| Compound | Space group | System | Theory | Remark | Result |
|---|---|---|---|---|---|
| HfGeTe4 | Cmc21 | neutral Ge vacancy, 36-atom simulation cell | DFT-HSE06 | - | largest atomic spin magnetic moment 0.000 Bohr magnetons |
| ordered Hf0.25Ti0.75O2 | Cm | Nb replacing Ti (11-fold site), Nb doping level: 16.7% | DFT-PBE | doubtful: the moment doesn't fit the electron count, so bands are partly filled on this k-mesh | total spin moment per cell 0.556 Bohr magnetons; largest atomic spin magnetic moment 0.142 Bohr magnetons |